Computed values

According to DFT-r2SCAN, Al5HfTi2 in I4/mmm has a mean atoms-in-molecules (AIM) basin volume for Hf of 17.1 Å^3, a mean atoms-in-molecules (AIM) basin volume for Ti of 12.9 Å^3 and a mean atoms-in-molecules (AIM) basin volume for Al of 17.7 Å^3. At the r2SCAN+rVV10 level, I3La3Ru in P21/m shows a L* value of 58, an a* (CIELAB colour) of 1, a CIE b* of -5 and a CIELAB chroma of 6.